Calculated properties

formula	space group	case	functional	remark	result
AgNiRh2Co2	Amm2, orthorhombic	at the lattice parameters of Co2Cu2NiAg	PBEsol	-	net spin moment 0.88 Bohr magnetons per atom
Ag2SrGeSi	I4mm, tetragonal	-	PBEsol	-	atomic volume 20.2 Å^3/atom
AlGa4In3As8	Pm, monoclinic	(010)-plane biaxial strain: +2%	PET-OMat-S (machine-learned potential)	-	atomic volume 26.7 Å^3/atom
Bi4Sr4K2RbCs	I4mm, tetragonal	(001)-plane biaxial strain: +1.6%	PBEsol	-	calculated minimum vertical band gap 0.711 eV
InBa2O4	I4/mmm, tetragonal	-	LDA	-	N(E) within ~0.2 eV of EF 1.188 states/eV per atom
Al3InN3Sb	Cm, monoclinic	-	PET-OMat-S (machine-learned potential)	-	E_form -0.63 eV/atom
In2SeS	P21/m, monoclinic	-	PET-OMAD-S+D3(BJ) (machine-learned potential)	-	atomic volume 26.2 Å^3/atom
Ni8Ge	I4/mmm, tetragonal	-	PBEsol	-	N(E) within ~0.2 eV of EF 1.331 states/eV per atom; spin polarization near the Fermi level -49.23 %; maximum atom-resolved spin moment 0.357 μ_B
V2GaSi	P63/mmc	-	BEEF-vdW	-	atomic volume 15.3 Å^3/atom
Ti2YGe4	Immm, orthorhombic	-	PET-OMAD-S (machine-learned potential)	-	atomic volume 17.8 Å^3/atom
RhLiCs2F6	P-3m1, trigonal	uniaxially strained by -2% along [11-20]	EV93	doubtful	effective mass of electrons 7.51 mₑ
SnCd4S4Te	R3m, rhombohedral	-	rVV10	doubtful	N(E) within ~0.2 eV of EF 0.143 states/eV per atom